DFT results

AuPdSrZn [No. 160] / DFT (r2SCAN) / mean Bader basin volume (Sr) 20.2 Å³ / mean Bader basin volume (Pd) 25.0 Å³ / mean Bader basin volume (Au) 28.5 Å³ / mean Bader basin volume (Zn) 16.8 Å³
Mg2CoWO6 [P21/c] / r²SCAN+U / mean Bader basin volume (Mg) 4.9 Å³ / mean Bader basin volume (Co) 9.2 Å³ / mean Bader basin volume (W) 8.4 Å³ / mean Bader basin volume (O) 12.6 Å³
ordered In1.5Ga0.5F3 [No. 69] / DFT (r2SCAN) / mean Bader basin volume (In) 27.8 Å³ / mean Bader basin volume (Ga) 6.5 Å³ / mean Bader basin volume (F) 14.6 Å³
La3Y [No. 65] / DFT (r2SCAN) / mean Bader basin volume (La) 36.9 Å³ / mean Bader basin volume (Y) 33.7 Å³
As4MnNi [No. 10] / DFT (r2SCAN) / mean Bader basin volume (Mn) 11.2 Å³ / mean Bader basin volume (Ni) 11.6 Å³ / mean Bader basin volume (As) 20.1 Å³
HfZnGa [P-6m2] / DFT (r2SCAN) / mean Bader basin volume (Hf) 15.4 Å³ / mean Bader basin volume (Zn) 16.1 Å³ / mean Bader basin volume (Ga) 18.1 Å³
AgAuPd3Sr [No. 187] / DFT (r2SCAN) / mean Bader basin volume (Sr) 18.4 Å³ / mean Bader basin volume (Pd) 20.0 Å³ / mean Bader basin volume (Ag) 18.1 Å³ / mean Bader basin volume (Au) 21.2 Å³
HfMn2 [R-3m] / DFT (r2SCAN) / mean Bader basin volume (Hf) 15.5 Å³ / mean Bader basin volume (Mn) 15.6 Å³
low-temperature orthorhombic La2NiO4 / r²SCAN+U / mean Bader basin volume (La) 18.2 Å³ / mean Bader basin volume (Ni) 8.1 Å³ / mean Bader basin volume (O) 12.8 Å³
HfO6RhSr2 [No. 12] / DFT (r2SCAN) / mean Bader basin volume (Sr) 16.0 Å³ / mean Bader basin volume (Rh) 10.5 Å³ / mean Bader basin volume (Hf) 9.6 Å³ / mean Bader basin volume (O) 12.7 Å³
Pt2SrZn2 [No. 139] / DFT (r2SCAN) / mean Bader basin volume (Sr) 17.9 Å³ / mean Bader basin volume (Pt) 26.1 Å³ / mean Bader basin volume (Zn) 14.2 Å³
C3H10Cl2N2 [No. 14] / r²SCAN+rVV10 / mean Bader basin volume (C) 8.7 Å³ / mean Bader basin volume (H) 5.0 Å³ / mean Bader basin volume (N) 10.4 Å³ / mean Bader basin volume (Cl) 30.6 Å³